First-principles data

ordered In0.5Ga0.5As (Cm, monoclinic), +1.6% uniaxial strain along [010] | DFT-LDA | ΔE vs. the undeformed cell 1.688 meV/atom | uniaxial normal stress (compression negative) 1.347 GPa
ordered Sc0.8In0.2N (Immm, orthorhombic), +3% biaxial strain in the (001) plane, other dimensions held | DFT (PBEsol) | ΔE vs. the undeformed cell 30.00 meV/atom | average in-plane normal stress (+ tensile, − compressive) 13.37 GPa
Cr3AlB4 (Pmmm, orthorhombic), +3% uniaxial strain along [010], other dimensions held | SevenNet-l3i5 (machine-learned potential) | ΔE vs. the undeformed cell 9.854 meV/atom | uniaxial normal stress (compression negative) 11.86 GPa
ζ′-Au5Sn, +0.8% biaxial strain in the (10-10) plane | MACE-MPA-0 (machine-learned potential) | ΔE vs. the undeformed cell 0.390 meV/atom | average in-plane normal stress (+ tensile, − compressive) 0.451 GPa
ordered Ta0.5Nb0.5Ru (P4/mmm, tetragonal), -3.6% biaxial strain in the (001) plane, other dimensions held | PET-OMat-S (machine-learned potential) | ΔE vs. the undeformed cell 70.75 meV/atom | average in-plane normal stress (+ tensile, − compressive) -21.00 GPa
Mg2Cu (Fddd, orthorhombic), +2% uniaxial strain along [010] | EAM (force field) (remark: doubtful: it relaxed to a cell whose proportions differ from the given one's by over 8%) | ΔE vs. the undeformed cell 1.138 meV/atom | uniaxial normal stress (compression negative) 0.918 GPa
GST-124 (R-3m, rhombohedral), +0.5% biaxial strain in the (10-10) plane | PET-OMAD-S (machine-learned potential) | ΔE vs. the undeformed cell 0.173 meV/atom | average in-plane normal stress (+ tensile, − compressive) 0.207 GPa
ordered Ga1.5Al0.5O3 (Cm, monoclinic), +0.8% uniaxial strain along [010] | GFN1-xTB (tight binding) | ΔE vs. the undeformed cell 0.381 meV/atom | uniaxial normal stress (compression negative) 1.368 GPa
GeSi5N8 (Pm), +1% uniaxial strain along [010] | DFT (PBE) | ΔE vs. the undeformed cell 1.591 meV/atom | uniaxial normal stress (compression negative) 4.537 GPa
Li2NbBiO6 (R3, rhombohedral), +3.6% biaxial strain in the (0001) plane, other dimensions held | MACE-MPA-0 (machine-learned potential) | ΔE vs. the undeformed cell 15.18 meV/atom | average in-plane normal stress (+ tensile, − compressive) 5.008 GPa
Pt4SiGe3 (Pm), +3% biaxial strain in the (001) plane | PET-MAD-S 1.6 (machine-learned potential) | ΔE vs. the undeformed cell 16.18 meV/atom | average in-plane normal stress (+ tensile, − compressive) 4.832 GPa
In2GaAlP2As2 (Pm, monoclinic), +3.6% biaxial strain in the (010) plane | SevenNet-0 (machine-learned potential) | ΔE vs. the undeformed cell 20.84 meV/atom | average in-plane normal stress (+ tensile, − compressive) 3.628 GPa